DFT results

1. V3Ni2BiNa2O12 (I41/acd, no. 142): r2SCAN+U crystal density 5.00 g cm⁻³, energy relative to competing phases -21 meV/atom
2. tetraindium triselenide (In4Se3) (Pnnm, no. 58): r2SCAN meta-GGA crystal density 5.77 g cm⁻³, energy relative to competing phases 18 meV/atom, atomisation energy per atom 3.02 eV atom⁻¹
3. In3ScNa2Te6 (I4/mcm, no. 140): r2SCAN+rVV10 crystal density 5.26 g cm⁻³, energy relative to competing phases 107 meV/atom, atomisation energy per atom 3.21 eV atom⁻¹
4. Ti4Sr4N7 (P-42m, no. 111): r2SCAN meta-GGA crystal density 4.55 g cm⁻³, energy relative to competing phases 70 meV/atom, atomisation energy per atom 5.44 eV atom⁻¹, density of states at the Fermi energy 0.12 per eV per atom
5. Sr2WO4(O2) (P21/c): r2SCAN+rVV10 crystal density 5.32 g cm⁻³, energy relative to competing phases 110 meV/atom, atomisation energy per atom 5.85 eV atom⁻¹
6. 6H-MoCr2Ba3O9: r2SCAN+U crystal density 6.37 g cm⁻³, energy relative to competing phases -40 meV/atom
7. Hf2OS3 (Pnma, no. 62): r2SCAN+rVV10 crystal density 6.94 g cm⁻³, atomisation energy per atom 6.50 eV atom⁻¹
8. Sc6LuSe8 (P63mc, no. 186): r2SCAN meta-GGA crystal density 5.43 g cm⁻³, atomisation energy per atom 5.17 eV atom⁻¹, density of states at the Fermi energy 0.329 per eV per atom
9. SnAuLi2 (F-43m, no. 216): DFT (PBEsol) crystal density 8.20 g cm⁻³, density of states at the Fermi energy 0.25 per eV per atom
10. LiMgMn2GeAs (P4mm): r2SCAN meta-GGA crystal density 4.60 g cm⁻³, energy relative to competing phases 50 meV/atom, atomisation energy per atom 3.24 eV atom⁻¹, density of states at the Fermi energy 0.17 per eV per atom
11. Tl4HgZn5Te8 (C2): r2SCAN meta-GGA crystal density 7.24 g cm⁻³, energy relative to competing phases 43 meV/atom, atomisation energy per atom 2.32 eV atom⁻¹
12. Cu3Sc2InO6 (P63/mcm): r2SCAN+U crystal density 5.19 g cm⁻³, energy relative to competing phases 25 meV/atom